DFT results

r2SCAN+rVV10 run on amorphous Se50Te26Ge24 (remark: a learned potential made the glass) finished: density = 4.562 g/cm³, Young's modulus = 16.0 GPa, mean coordination = 2.50, mean bond length = 2.467 Å, formation energy = -0.107 eV/atom
r2SCAN+rVV10 run on amorphous Si0.68B0.17La0.15O0.57N0.85 (remark: a learned potential made the glass) finished: density = 3.435 g/cm³, Young's modulus = 128 GPa, mean coordination of the cations = 4.27, mean bond length = 1.897 Å, formation energy = -1.85 eV/atom
DFT (r2SCAN) run on amorphous Fe76B14Co10 (remark: a learned potential made the glass) finished: density = 7.556 g/cm³, mean coordination = 12.3, mean bond length = 2.494 Å, formation energy = 0.0509 eV/atom
DFT (r2SCAN) run on amorphous Si0.83B0.17O0.73N0.79 (remark: a learned potential made the glass) finished: static dielectric constant = 6.05
r2SCAN+rVV10 run on amorphous Si0.69Mg0.31O1.13N0.38 (remark: a learned potential made the glass) finished: density = 2.764 g/cm³, Young's modulus = 123 GPa, mean coordination of the cations = 4.22, mean bond length = 1.802 Å, formation energy = -2.46 eV/atom
DFT (r2SCAN) run on amorphous Si66Ta24Hf5Zr5 oxide (remark: a learned potential made the glass) finished: static dielectric constant = 6.52
r2SCAN+rVV10 run on amorphous Si68Al19Zr13 oxide (remark: a learned potential made the glass) finished: density = 2.690 g/cm³, Young's modulus = 70.1 GPa, mean coordination of the cations = 4.19, mean bond length = 1.718 Å, formation energy = -3.05 eV/atom
r2SCAN+rVV10 run on amorphous Te74As26 (remark: a learned potential made the glass) finished: density = 5.498 g/cm³, Young's modulus = 18.9 GPa, mean coordination = 2.37, mean bond length = 2.715 Å, formation energy = 0.119 eV/atom
r2SCAN with HSE06's shift run on amorphous Se41Ge27Te20S12 (remark: a learned potential made the glass; this method failed a lab check: Tauc gap, between like materials) finished: theoretical Tauc gap = 1.25 eV
r2SCAN with HSE06's shift run on amorphous Te64Sb20Ge16 (remark: a learned potential made the glass) finished: refractive index at 1550 nm = 4.996
r2SCAN+rVV10 run on amorphous Ge11Se50Te39 (remark: a learned potential made the glass) finished: density = 4.968 g/cm³, Young's modulus = 16.9 GPa, mean coordination = 2.36, mean bond length = 2.556 Å, formation energy = 0.000124 eV/atom
r2SCAN with HSE06's shift run on amorphous As0.5Sb0.1Te0.4 (remark: a learned potential made the glass; this method failed a lab check: Tauc gap, between like materials) finished: theoretical Tauc gap = 0.667 eV
r2SCAN+rVV10 run on amorphous B38N38C24 (ρ = 2.347 g/cm³) (remark: a learned potential made the glass) finished: Young's modulus = 222 GPa, mean coordination = 3.12, mean bond length = 1.472 Å, formation energy = -0.438 eV/atom, pressure = 0.25 GPa
DFT (r2SCAN) run on amorphous Se94Ge6 (remark: a learned potential made the glass) finished: static dielectric constant = 7.76
a learned potential run on amorphous SiO2-MgO-Al2O3 (28.9 mol% MgO and 11.1 mol% Al2O3, balance SiO2) finished: density = 2.499 g/cm³, number density = 74.79 atoms/nm³, mean coordination of the cations = 4.23
r2SCAN with HSE06's shift run on amorphous ZrO2-doped La2O3 (14.8 mol% ZrO2) (remark: a learned potential made the glass) finished: theoretical Tauc gap = 5.06 eV, refractive index at 633 nm = 2.089
r2SCAN+rVV10 run on amorphous Se39Ge27Si22Sb12 (remark: a learned potential made the glass) finished: density = 4.384 g/cm³, Young's modulus = 37.1 GPa, mean coordination = 3.11, mean bond length = 2.459 Å, formation energy = -0.109 eV/atom
r2SCAN with HSE06's shift run on amorphous B2O3/P2O5-doped SiO2 (12.8 mol% B2O3 and 9.1 mol% P2O5) (remark: a learned potential made the glass) finished: theoretical Tauc gap = 8.04 eV, refractive index at 633 nm = 1.467
DFT (r2SCAN) run on amorphous Si0.32N0.18H0.5 (ρ = 1.859 g/cm³) (remark: a learned potential made the glass) finished: static dielectric constant = 5.99
r2SCAN with HSE06's shift run on amorphous Se59Ge16Te16Sb9 (remark: a learned potential made the glass) finished: refractive index at 1550 nm = 2.933
r2SCAN+rVV10 run on amorphous As50Te45Sb5 (remark: a learned potential made the glass) finished: density = 5.400 g/cm³, Young's modulus = 20.9 GPa, mean coordination = 2.60, formation energy = 0.110 eV/atom
r2SCAN+rVV10 run on amorphous Ge40Se30As25Te5 (remark: a learned potential made the glass) finished: density = 4.841 g/cm³, Young's modulus = 34.5 GPa, mean coordination = 3.04, mean bond length = 2.472 Å, formation energy = -0.0278 eV/atom
r2SCAN with HSE06's shift run on amorphous Se50Te32Ge18 (remark: a learned potential made the glass; this method failed a lab check: Tauc gap, between like materials) finished: theoretical Tauc gap = 1.12 eV
r2SCAN+rVV10 run on amorphous Se41Te39Ge20 (remark: a learned potential made the glass) finished: density = 4.857 g/cm³, Young's modulus = 16.5 GPa, mean coordination = 2.42, mean bond length = 2.520 Å, formation energy = -0.0600 eV/atom
r2SCAN with HSE06's shift run on amorphous B57C21N16Si6 at 3.055 g/cm³ (remark: a learned potential made the glass; this method failed a lab check: refractive index) finished: refractive index at 633 nm = 2.889
DFT (r2SCAN) run on amorphous Te35As25Se25Sb15 (remark: a learned potential made the glass) finished: static dielectric constant = 26.0
r2SCAN+rVV10 run on amorphous Te50S28Si22 (remark: a learned potential made the glass) finished: density = 3.974 g/cm³, Young's modulus = 15.3 GPa, mean coordination = 2.48, mean bond length = 2.430 Å, formation energy = -0.224 eV/atom
r2SCAN with HSE06's shift run on amorphous Pb50Bi5Te45 oxide (remark: a learned potential made the glass) finished: theoretical Tauc gap = 3.37 eV, refractive index at 633 nm = 2.209
DFT (r2SCAN) run on amorphous As50Te39In11 (remark: a learned potential made the glass) finished: static dielectric constant = 22.9
r2SCAN+D3 run on amorphous S40As39Ge21 (remark: a learned potential made the glass) finished: formation energy = -0.0857 eV/atom
r2SCAN+D3 run on amorphous Si19Sb8S64.2Te8.8 (remark: a learned potential made the glass) finished: theoretical gap without tail states = 2.01 eV
DFT (r2SCAN) run on amorphous Fe67Co13Hf13B7 (remark: a learned potential made the glass) finished: density = 9.140 g/cm³, mean coordination = 12.4, mean bond length = 2.608 Å, formation energy = 0.0264 eV/atom